Simulation summary

DFT-HSE06 predicts that interstitial O near the interface of amorphous HfO2 on amorphous In3GaZn2O8 (5.4 Å into the amorphous In3GaZn2O8 from interface 2, bonded to 2 O at charge +2, bonded to 2 In + 1 Zn at charge -2) (remark: one site in one model; a metastable level; the glass itself may hold the carrier; its depth differs with its charge; this method missed its lab check) has a (+2/+1) charge transition level above the VBM of amorphous In₃GaZn₂O₈ of 0.97 eV, a trap depth below the conduction band of amorphous In₃GaZn₂O₈, +2/+1 transition of 1.29 eV, a (+2/+1) charge transition level above the VBM of amorphous HfO₂ of 1.15 eV, a trap depth below the conduction band of amorphous HfO₂, +2/+1 transition of 4.40 eV, a (+1/0) charge transition level above the VBM of amorphous In₃GaZn₂O₈ of 0.62 eV and a trap depth below the conduction band of amorphous In₃GaZn₂O₈, +1/0 transition of 1.64 eV.
ωB97M-V/SMD//B3LYP-D4 gives the oxidation of the Si-Si bond in the silicon cluster model SiH₂(SiH₃)-SiH₃ by H₂SO₅ in aqueous solution (microsolvated by 3 additional waters, 1 M etchant with its components preassociated, oxidation in a single step) (remark: this method missed its lab check) a ΔG‡ component at 25 °C from the electronic energy in vacuum of 195.4 kJ mol⁻¹, a continuum solvation contribution to the Gibbs energy of activation at 25 °C of -107.9 kJ mol⁻¹, a ΔZPE‡ at 25 °C of -4.7 kJ mol⁻¹, a thermal enthalpy component of the free energy barrier at 25 °C of 0.2 kJ mol⁻¹ and a -TΔS term in the Gibbs free energy barrier at 25 °C of 51.3 kJ mol⁻¹.
DFT-HSE06 gives a Ge dangling bond (backed by three O) near the interface of nitrided GeO2 on Ge(001) (5.1 Å into the amorphous GeO2 from interface 1, total charge 0, reaction: Ge• + H2O → Ge-OH + H) (remark: one path at one site in one model; the released atom ends up bonded, not free; an end point may not be fully relaxed; more than one step, with one saddle converged; not checked against measurements) a TS energy referenced to the separated reactants, neutral dangling bond and gas-phase H₂O of 1.56 eV.
HSE06-D3(BJ)//r2SCAN+rVV10 predicts that the reaction Ge2H6(g) → Ge2H5* + H* (dissociative adsorption; Ge2H5 goes to the Sn atom and H to the Ge atom) at neighbouring atoms of two dimers in one row (bare Ge and bare Sn) on bare germanium (001) wafer surface, 2×1 reconstructed (lateral cell area of 2.56 nm²) (remark: not checked against measurements) has a binding energy before reaction (negative if bound) of -0.78 eV and a product energy referenced to the separated reactants of -1.57 eV.
r2SCAN+rVV10//rev-vdW-DF2 gives the reaction Ir(MeCp)(chd)* → Ir(cyclo[CH2CHCHCHCHCH])(MeCp)* + H* on Ir(211) precovered with 7.7 O per nm² (1.82 nm² cell, chd: 1,3-cyclohexadiene) (remark: the same calculation in rev-vdW-DF2 missed its lab check on clean surfaces' barriers; an adsorbate's ring lies on the surface, and has nearly left its metal; an adsorbed state may be short-lived; the barrier may be far too high, as the path may not begin at the reactant's lowest pose) an Ea from the adsorbed reactant of 0.77 eV.
harmonic transition-state theory on r2SCAN+rVV10//rev-vdW-DF2 predicts that the reaction Al(EtCp)Cl* → AlCl* + (EtCp)* on Al-terminated NiAl(100) (remark: the same calculation in rev-vdW-DF2 missed its lab check on barriers; an adsorbate's ring lies on the surface, and has nearly left its metal; the barrier may be far too high, as the path may not begin at the reactant's lowest pose; no saddle, as the path falls straight to the products) has a lg(k_fwd/s⁻¹) at 200 °C of 8.3, a lg(k_fwd/s⁻¹) at 300 °C of 9.5 and a lg(k_fwd/s⁻¹) at 400 °C of 10.3.
HSE06 on r2SCAN geometries predicts that a Zn atom (bonded to 4 O at 1.97 to 2.02 Å) in amorphous indium gallium zinc oxide with an atomic ratio of In:Ga:Zn = 5:1:6 (sample 6, generated by quenching, no defect introduced) (remark: such values missed their lab check; a learned potential made the glass) has a ⁶⁷Zn quadrupolar coupling constant C_Q of 29.5 MHz.
rev-vdW-DF2 gives CH3C(O)CHC(CH2)O adsorbed on Si-terminated IrSi(011) (axes b < a < c) precovered with 2.5 OH per nm² (lateral cell area: 1.57 nm²) a net Bader charge of the adsorbate of -2.14 e, a work function shift upon adsorption of -0.09 eV and a highest adsorbate normal-mode frequency (harmonic approximation) of 3053 cm-1.
DFT-PBEsol predicts that Mn occupying Si sites at the coincidence-lattice interface of B20-structured CoSi(001) against Ti-terminated TiN(111) (one impurity atom per 1.15 nm², near-coincidence match of 6:15 surface cells, in-plane rotation 0°, misfit accommodated by straining TiN 1.5% and -2.4%) (remark: the same calculation in r2SCAN missed its lab check; an idealized interface, with no sites tried inside the TiN; the interface was relaxed in a higher electronic state; the conductor would break within itself first) has an effect of solute on work of separation, per solute atom, Rice-Wang (positive = cohesion-enhancing, negative = embrittling), CoSi-side fracture surface carrying the solute of 0.28 eV.
DFT-r2SCAN gives BAs in F4̄3m ([100] compression with full transverse and shear relaxation) an interatomic distance of the most elongated B-As neighbor pair at 10% strain in compression of 2.043 Å, an interatomic distance of the most elongated B-As neighbor pair at 12% strain in compression of 2.042 Å, an interatomic distance of the most elongated B-As neighbor pair at 14% strain in compression of 2.042 Å, an interatomic distance of the most elongated B-As neighbor pair at 16% strain in compression of 2.043 Å, an interatomic distance of the most elongated B-As neighbor pair at 18% strain in compression of 2.045 Å and an interatomic distance of the most elongated B-As neighbor pair at 20% strain in compression of 2.048 Å.
r2SCAN+rVV10 on rev-vdW-DF2 geometries gives an ordered monolayer of the carboxylic acid C8H8O2 (R-COOH → RCOO* + H*, R = benzyl, H* on a surface anion) on adsorbate-free GaN(101̄0) (3.04 molecules per square nanometre, with 1 in the computational cell) (remark: not checked against measurements) an average reaction energy per adsorbate (uncoated surface and gas as reference, negative = favourable) of -4.19 eV.
r2SCAN+rVV10 gives the reaction O-H* + SiH3Cl → O-SiH3* + HCl (first ligand exchange) on hydroxylated α-Al₂O₃(0001) with 15.3 bridging OH per nm² (lateral cell size 1.37 nm²) a vacuum-referenced highest occupied level of the unreacted slab of -5.57 eV, a slab ε_LUMO referenced to the vacuum level (before reaction) of -0.60 eV, a highest occupied level of the slab relative to the vacuum level after the reaction and removal of any gaseous product of -5.80 eV and a slab ε_LUMO referenced to the vacuum level (after the step, any evolved gas removed) of -0.70 eV.
HSE06 ΔSCF predicts that an N atom (bonded to 1 H at 1.02 Å and 2 Si at 1.67 to 1.83 Å; 2.8 Å from the defect's centre; 1.1 Å into the amorphous Si3N4 from the interface) at an N vacancy (charge +1; 2.2 Å into the amorphous Si3N4 from the interface) in a stack of Si3N4 on Si(111) (remark: atoms' shifts narrowly missed their lab check; one small model of the interface) has a nitrogen 1s binding energy minus its average over the interior of the amorphous Si₃N₄ lacking the defect of 1.62 eV.
transition-state theory on PBEsol gives a single ruthenium adatom on Cu(111) whose surface layer is a quarter Cr (remark: not checked against measurements; the search for paths was incomplete; a lower route may have been missed; the program warned about an electronic state; functionals disagree on its spin; the added element's arrangement is assumed) a single-path hopping rate in the most favourable direction at 25 °C of 7.4e-05 s⁻¹, a single-path hopping rate in the most favourable direction at 100 °C of 0.14 s⁻¹, a single-path hopping rate in the most favourable direction at 250 °C of 800 s⁻¹ and a single-path hopping rate in the most favourable direction at 400 °C of 96000 s⁻¹.
DD-PBE0 on HSE06 geometries predicts that Hf on Al's site next to S on N's site in wurtzite AlN in P63mc (charge +1, spin 1/2, about Cs symmetry, nucleus: Al with 3 N at 1.85 to 1.86 Å and 1 S at 2.21 Å, 3.75 Å from the atom with the most spin, mean of 2 alike) (remark: the isotropic part lacks core polarization) has an a_iso(²⁷Al) of 9.32 MHz and a b(²⁷Al) = (A∥ − A_iso)/2 of 1.13 MHz.
rev-vdW-DF2 gives SiH₃CH₃* on Mo₃Si(110) (Si-terminated) with 17.0 O per nm² pre-adsorbed (lateral cell area: 1.35 nm²) (remark: the surface itself rearranges; the layer rearranges into a lower form than its reference; it may split as it lands; the layer has a lower arrangement that the search missed; the search may have missed a lower arrangement of the layer; may include a further rebuilding of the surface) a net Bader charge of the adsorbate of 0.10 e, a work function shift upon adsorption of -1.20 eV and a highest adsorbate normal-mode frequency (harmonic approximation) of 3053 cm-1.
RPBE gives RuSi in Pm3̄m (under [211] uniaxial tensile stress) (remark: past the first instability in r2SCAN) a true tensile stress at 7.5% strain of 13.4 GPa, a true tensile stress at 10% strain of 16.1 GPa, a true tensile stress at 12.5% strain of 17.8 GPa, a true tensile stress at 15% strain of 18.8 GPa, a true tensile stress at 17.5% strain of 19.5 GPa and a true tensile stress at 20% strain of 19.6 GPa.
DFT-PBEsol gives the band of the antisymmetric C-H stretch of CH3 bonded to C (6 modes per cell) at the reacting site after the step SiH3(NiPr2) → SiH3* + NiPr2* on bare Mo(110) (1.1 nm² cell) (remark: not checked against measurements; the product may have lower forms) an absolute IR intensity A per cell (E-field perpendicular to the surface) of 6.5 km/mol.
r2SCAN+rVV10 gives rock salt AlN with Be on 16.7% of the cation sites and Ge on 16.7% of the cation sites (stress-free, one quasi-random Al32Be8Ge8N48 cell) an effective number of nearest neighbors of N of 5.4 and an average length of bonds to N of 1.979 Å.
r2SCAN-D4/SMD//B3LYP-D4 with no outer waters and a literature proton hydration energy gives the formation of [Pb(SO₄)(OH)(H₂O)]⁻ from aqueous [Pb(SO₄)(H₂O)₃] with release of H₂O and H⁺ (ligand, in any protonation state: sulfate) (remark: the same calculation in ωB97M-V/SMD missed its lab check; the method's mean absolute error on like measurements is 4.0 log units) an acid dissociation exponent at 25 °C of 8.9.
PBEsol on HSE06 geometries gives Zr_Hf-Ca_Hf in m-HfO₂ (charge -1, spin 1/2, about C1 symmetry, nucleus: Ca with 7 O at 2.20 to 2.39 Å, part of the defect, 2.36 Å from the atom with the most spin) (remark: this charge is never the stable one; the isotropic part lacks core polarization) an A_iso(⁴³Ca) of -6.22 MHz and an anisotropic ⁴³Ca hyperfine constant b (A∥ = a + 2b) of -2.42 MHz.
r2SCAN+rVV10 predicts that defective CaTiO₃ in the perovskite structure with 1 O vacancy and 2 Ti-site In per 8 f.u. (stress-free P1 cell, most stable ordering found, pseudocubic frame with a ≤ b ≤ c) (remark: not checked against measurements) has an a-axis length of 3.841 Å, a unit-cell edge length b of 3.872 Å, a unit cell parameter c of 3.888 Å, a volume per formula unit of 57.80 Å³, a mean bridging-anion bond angle between neighbouring octahedra of 150.4 degrees and a largest cell-angle deviation Δθ_max from 90° of 1.3 degrees.
PBEsol on HSE06 geometries predicts that Oᵢ-Hf_Si in α-quartz SiO₂ in P3₂21 (charge +2, spin 1, about C1 symmetry, nucleus: O with 1 O at 1.22 Å, part of the defect and with the most spin) has an isotropic ¹⁷O HFCC of -13.6 MHz, an axial component of the ¹⁷O hyperfine tensor, (A∥ − A_iso)/2 of 49.7 MHz, a ¹⁷O CQ of -8.94 MHz and a spin-up minus spin-down electron count in the atom's Voronoi cell of 1.081 electrons.
RPBE ΔSCF on r2SCAN+rVV10 geometries predicts that an S atom (bonded to 2 H, and to 2 Co of the surface) of intact adsorbed H2S on clean (0001) surface of cobalt (surface concentration Γ = 1.19 nm⁻²) (remark: at best metastable, as a reacted form is lower) has a S 2p3/2 binding energy (referenced to the Fermi level, calibrated to one measured line) of 163.98 eV.
DD-r2SCAN gives the point defect Sb_La in hexagonal La₂O₃ (spin state with total moment 0 μB for defect charge +2 and 1 μB for defect charge +1, metastable form of the defect at charge +2) (remark: one charge is never the lowest (negative U)) an ε(2+/1+) − Ev of 2.25 eV and an Ec − ε(2+/1+) of 3.78 eV.
HSE06 on r2SCAN geometries gives an O atom (bonded to 2 In and 2 Zn at 1.98 to 2.13 Å) in amorphous In-Ga-Zn oxide (In:Ga:Zn = 3:1:1) (defect-free, quenched sample 5) (remark: such values missed their lab check; a learned potential made the glass) a ¹⁷O QCC (C_Q) of -2.00 MHz.
HSE06 on r2SCAN geometries predicts that an O atom (bonded to 3 In and 2 Zn at 2.06 to 2.29 Å) in non-crystalline In-Zn oxide of metal composition In:Zn = 1:1 (sample 6, generated by quenching, no defect introduced) (remark: such values missed their lab check; a learned potential made the glass) has a ¹⁷O QCC (C_Q) of 1.33 MHz.
LAK on r2SCAN geometries gives an In atom (bonded to 5 O; 2.50 Å from the defect) at an O vacancy (charge +2; the missing O was bonded to 2 In and 2 Ga; nearest metals Ga at 1.7 Å, Ga at 2.2 Å, In at 2.5 Å, In at 2.9 Å and Ga at 3.1 Å) in non-crystalline In-Ga oxide of metal composition In:Ga = 1:5 (remark: such values missed their lab check, which had only other elements; a learned potential made the glass; includes a lasting rearrangement of the glass) a ¹¹⁵In NMR quadrupolar coupling parameter C_Q of 175 MHz.
RPBE//rev-vdW-DF2 predicts that NH₃* on cod-precovered Ru(0001) (1.3 cod/nm²) (1.59 nm² cell, cod: 1,5-cyclooctadiene) (remark: the same calculation in rev-vdW-DF2 missed its lab check on clean surfaces) has a ΔE_ads (negative for stable adsorption) of -0.41 eV.
harmonic transition-state theory on rev-vdW-DF2 predicts that CH₂CNCCH* dissociation into CHCN* and CH₂C* on the Co/Si-terminated CoSi₂(110) surface (remark: this method missed its lab check on barriers; the barrier may be far too high, as the path may not begin at the reactant's lowest pose) has a lg(k_fwd/s⁻¹) at 200 °C of -2.3, a lg(k_fwd/s⁻¹) at 300 °C of 0.6, a lg(k_fwd/s⁻¹) at 400 °C of 2.6, a log₁₀(k_−1/s⁻¹), reverse step, per site with θ = 1 for each reacting adsorbate, T = 300 °C of 2.4 and a log10 of the reaction probability per gas-surface collision at 300 °C of 0.0.
LAK on r2SCAN geometries gives an O atom (bonded to 3 In; 2.66 Å from the defect) at interstitial H (charge +1; as a hydroxyl; nearest metals Zn at 2.5 Å, In at 2.6 Å, In at 2.6 Å, In at 3.0 Å and Zn at 3.2 Å) in non-crystalline In-Zn oxide of metal composition In:Zn = 5:1 (remark: such values missed their lab check; a learned potential made the glass) a ¹⁷O QCC (C_Q) of 4.75 MHz.
ωB97M-V/SMD//B3LYP-D4 with no outer waters predicts that the aqueous species V(C₂H₅O₇P₂)(OH)(H₂O)₃⁻ (octahedral, triplet, ligand bound by 2 phosphoryl O, protonated at alcohol O and phosphoryl O; ligand, in any protonation state: 1-hydroxyethane-1,1-diphosphonate) has an IAO charge on V of 1.43 e, a q_IAO(1-hydroxyethane-1,1-diphosphonate) of -2.21 e, a mean IAO fragment charge per aquo ligand of 0.10 e, an OH ligand charge (IAO) of -0.50 e, a q_IAO(most positive H) of 0.438 e and a V spin population of 1.98.